Simulation summary

PET-MAD-S 1.6 (machine-learned potential) predicts that the palladium copper antimonide Pd3Cu2Sb (Cmmm, no. 65) has a volume of 14.9 Å³/atom.
mBEEF gives Pd2CuNiIn4Bi2 (P3m1) (1 + 1 superlattice) a density of states within about 0.4 eV of the Fermi level of 0.418 states/eV per atom.
PBEsol+D3(BJ) predicts that ordered Cu2GeTe0.5S0.5Se2 (Cm, no. 8) (1 + 1 superlattice) has an onset of strong absorption (10 per μm) of 0.906 eV, a reflectance at 589 nm of 34.92 %, a refractive index at 589 nm of 3.133, an extinction coefficient at 589 nm of 1.475, a refractive index at 193 nm of 2.108 and an extinction coefficient at 193 nm of 2.056.
SevenNet-l3i5 (machine-learned potential) gives ordered Ta0.5Nb1.5CoNi (Cm, no. 8) (2 + 2 superlattice) a formation energy of -0.14 eV/atom.
PET-OMAD-S (machine-learned potential) gives IrGeP (Pmn2_1, no. 31) a volume of 15.6 Å³/atom.
r²SCAN gives ordered Ag2In0.5Ga0.5 (C2/m, no. 12) (2 + 2 superlattice) a volume of 17.9 Å³/atom.
r²SCAN+D3(BJ) predicts that CaCuAuSn2 (P2/m) (1 + 1 superlattice) has a formation energy of -0.42 eV/atom.
PBEsol+DMFT gives CoNi3Se2S2 (P-42m, no. 111) (2 + 2 superlattice) a largest lasting moment of a d shell in the paramagnet of 0.494 μB, a largest instantaneous moment of a d shell of 1.576 μB and a mass enhancement of the quasiparticles of 1.450.
PBEsol+SOC predicts that the Mg-Cd-Co-Cu compound Mg2Cd2CoCu3 (P4mm, no. 99) (1 + 1 superlattice) has a magnetic moment of 0.12 μB/atom.
SevenNet-l3i5 (machine-learned potential) gives ordered Pd2AgAl0.5Ga0.5 (Pmmm, no. 47) (2 + 2 superlattice) a volume of 15.9 Å³/atom.
rSCAN gives the La-Sc-Al compound LaScAl4 (F-43m, no. 216) (1 + 1 superlattice) (remark: doubtful: it includes the strain energy of another functional's geometry) a formation energy of -0.49 eV/atom.
EV93 gives BeHgSiGeAs4 (I-4, no. 82) (1 + 1 superlattice) an electron effective mass of 0.24 m_e.
rVV10+SOC gives the Yb-Pt-Pb compound YbPtPb2 (P4/mmm, no. 123) an elastic constant C33 of 71.73 GPa, an elastic constant C44 of 23.21 GPa, a highest zone-centre vibration of the computed cell of 120.0 cm⁻¹, a Poisson's ratio (Hill average) of 0.368, a longitudinal speed of sound in a polycrystal of 2.580 km/s and a transverse speed of sound in a polycrystal of 1.179 km/s.
GGA-PBEsol gives FeCoPt2Ni2 (P-6m2) (2 + 2 superlattice) a formation energy of -0.05 eV/atom.
PET-MAD-S 1.6 (machine-learned potential) predicts that the Nb-Pt compound NbPt3 (I4/mmm, no. 139) has an elastic constant C44 of 124.4 GPa, a highest zone-centre vibration of the computed cell of 168.1 cm⁻¹, a Poisson's ratio (Hill average) of 0.279, a longitudinal speed of sound in a polycrystal of 4.440 km/s, a transverse speed of sound in a polycrystal of 2.458 km/s and an elastic Debye temperature of 325.9 K.
SG4 gives the Ni-Sn compound Ni2Sn3 (P-3m1, no. 164) (remark: doubtful: it relaxed to a cell whose proportions differ from the given one's by over 8%) a volume of 18.3 Å³/atom.